DFT results

BaMg2P2(11-20) surface [P-3m1], film 11.0 angstroms in thickness | DFT (PBE) | mean distance to the nearest neighbour 2.703 Å | distance between the film's outermost nuclei 8.887 Å | shortest distance between two atoms 2.530 Å
Sn3GeO4, isolated sheet | DFT (PBEsol) | mean distance to the nearest neighbour 2.036 Å | height between the outermost atoms 2.683 Å | mean distance from Ge to its 3 nearest neighbours 1.946 Å
dirubidium sulfide(0 1 0) surface [Pnma], film 7.6 angstroms in thickness | DFT (PBEsol) | mean distance to the nearest neighbour 3.108 Å | distance between the film's outermost nuclei 6.678 Å | shortest distance between two atoms 3.042 Å
Hg2AsI(11-20) surface [R3m], film 4.4 angstroms in thickness | DFT-LDA | mean distance to the nearest neighbour 2.570 Å | distance between the film's outermost nuclei 3.183 Å | shortest distance between two atoms 2.489 Å
MoAs2 [C2/m], (100) surface, 4.0 Å film | DFT (PBEsol) | mean distance to the nearest neighbour 2.529 Å | distance between the film's outermost nuclei 2.152 Å | shortest distance between two atoms 2.525 Å
γ''-iron mononitride(1 1 0) surface, film 7.4 angstroms in thickness | DFT (PBEsol) (remark: doubtful) | mean distance to the nearest neighbour 1.767 Å | distance between the film's outermost nuclei 6.039 Å | shortest distance between two atoms 1.728 Å
Cu3SbSe4 [I-42m], (100) surface, 14.1 Å film | r2SCAN meta-GGA (remark: doubtful: the cell's symmetry or starting geometry may have kept it from a lower structure) | mean distance to the nearest neighbour 2.385 Å | distance between the film's outermost nuclei 13.58 Å | shortest distance between two atoms 2.284 Å
Na4SnS4 [P-421c], (001) surface, 13.9 Å film | DFT (PBEsol) | mean distance to the nearest neighbour 2.571 Å | distance between the film's outermost nuclei 12.93 Å | shortest distance between two atoms 2.383 Å
CaZnO2 [R-3m], (11-20) surface, 6.4 Å film | r2SCAN meta-GGA | mean distance to the nearest neighbour 2.083 Å | distance between the film's outermost nuclei 5.136 Å | shortest distance between two atoms 1.977 Å
FeCo4(1 1 0) surface [I4/mmm], film 5.2 angstroms in thickness | DFT (PBEsol) | mean distance to the nearest neighbour 2.419 Å | distance between the film's outermost nuclei 3.490 Å | shortest distance between two atoms 2.402 Å
ZrTiN2(0 1 0) surface [C2/m], film 14.0 angstroms in thickness | DFT (PBEsol) | mean distance to the nearest neighbour 2.094 Å | distance between the film's outermost nuclei 12.35 Å | shortest distance between two atoms 1.969 Å
calcium dicarbide-II(0 1 0) surface [C2/c], film 6.1 angstroms in thickness | r2SCAN meta-GGA | mean distance to the nearest neighbour 1.664 Å | distance between the film's outermost nuclei 4.823 Å | shortest distance between two atoms 1.251 Å
boron monophosphide [P-6m2], isolated sheet, layer count 1 | rev-vdW-DF2 | mean distance to the nearest neighbour 1.855 Å | height between the outermost atoms 0.000 Å | lattice constant a 3.212 Å
Ti, (111) film, about 14 Å thick, with Nb for the outermost Ti | DFT (PBE) | mean distance to the nearest neighbour 2.876 Å | height between the outermost atoms 11.92 Å | distance from a replaced site to the nearest atom of the rest of the film 2.942 Å
anti-litharge copper monoiodide, isolated sheet, layer count 1 | r2SCAN+D3(BJ) | mean distance to the nearest neighbour 2.646 Å | height between the outermost atoms 3.415 Å | lattice constant a 4.044 Å
wurtzite GaN [P63mc], (11-20) surface, 4.8 Å film | DFT (PBEsol) | mean distance to the nearest neighbour 1.871 Å | distance between the film's outermost nuclei 3.239 Å | shortest distance between two atoms 1.840 Å
disilver sulfide(0 1 0) surface [Cmcm], film 3.7 angstroms in thickness | DFT (PBE) | mean distance to the nearest neighbour 2.397 Å | distance between the film's outermost nuclei 2.680 Å | shortest distance between two atoms 2.396 Å
Ni2GeSi [P21/m], (010) surface, 3.4 Å film | DFT (PBE) | mean distance to the nearest neighbour 2.245 Å | distance between the film's outermost nuclei 2.930 Å | shortest distance between two atoms 2.208 Å
CoNiCu2 [Pmmm], (110) surface, 4.1 Å film | DFT (PBEsol) | mean distance to the nearest neighbour 2.353 Å | distance between the film's outermost nuclei 2.132 Å | shortest distance between two atoms 2.208 Å
ZrSnSe4 [C2/m], isolated sheet, 4-layer | PBE+D3(BJ) | mean distance to the nearest neighbour 2.700 Å | height between the outermost atoms 21.25 Å | mean spacing of the layers 6.013 Å
CdZn3S4 [P3m1], (11-20) surface, 3.9 Å film | DFT (PBE) | mean distance to the nearest neighbour 2.291 Å | distance between the film's outermost nuclei 2.649 Å | shortest distance between two atoms 2.261 Å
anticotunnite sodium monosulfide(0 1 0) surface, film 8.6 angstroms in thickness | DFT (PBE) | mean distance to the nearest neighbour 2.709 Å | distance between the film's outermost nuclei 7.134 Å | shortest distance between two atoms 2.676 Å
CSi7(11-20) surface [R3m], film 7.3 angstroms in thickness | DFT (PBEsol) | mean distance to the nearest neighbour 2.163 Å | distance between the film's outermost nuclei 6.507 Å | shortest distance between two atoms 1.821 Å
stishovite (SiO2) [P42/mnm], (110) surface, 5.9 Å film | DFT (PBEsol) | mean distance to the nearest neighbour 1.700 Å | distance between the film's outermost nuclei 5.508 Å | shortest distance between two atoms 1.661 Å
tetragonal TlInSe2 [I4/mcm], (101) surface, 5.2 Å film | DFT (PBEsol) | mean distance to the nearest neighbour 2.751 Å | distance between the film's outermost nuclei 4.188 Å | shortest distance between two atoms 2.598 Å
wurtzite GaAs [P63mc], (10-10) surface, 10.3 Å film | r2SCAN meta-GGA | mean distance to the nearest neighbour 2.416 Å | distance between the film's outermost nuclei 8.581 Å | shortest distance between two atoms 2.356 Å
MgCd, (110)-oriented film, thickness of about 8 Å, with substitution of the outermost Cd by Sc | DFT (PBE) | mean distance to the nearest neighbour 3.000 Å | height between the outermost atoms 6.361 Å | distance from a replaced site to the nearest atom of the rest of the film 3.003 Å
TaNb2C3(0 0 1) surface [Immm], film 14.3 angstroms in thickness | DFT (PBE) | mean distance to the nearest neighbour 2.188 Å | distance between the film's outermost nuclei 12.66 Å | shortest distance between two atoms 2.095 Å
ScVSi2 [Pmc21], (010) surface, 10.1 Å film | DFT (PBEsol) | mean distance to the nearest neighbour 2.467 Å | distance between the film's outermost nuclei 9.129 Å | shortest distance between two atoms 2.346 Å
tantalum disilicide, (0001)-oriented film, thickness of about 9 Å, with substitution of the outermost Si by As | DFT (PBEsol) | mean distance to the nearest neighbour 2.594 Å | height between the outermost atoms 7.062 Å | distance from a replaced site to the nearest atom of the rest of the film 2.736 Å
WMo(1 0 0) surface [Cmmm], film 6.3 angstroms in thickness | DFT (PBEsol) | mean distance to the nearest neighbour 2.592 Å | distance between the film's outermost nuclei 4.399 Å | shortest distance between two atoms 2.589 Å
TaTe4 [P4/mcc], (110) surface, 18.4 Å film | DFT (PBEsol) | mean distance to the nearest neighbour 2.838 Å | distance between the film's outermost nuclei 17.69 Å | shortest distance between two atoms 2.792 Å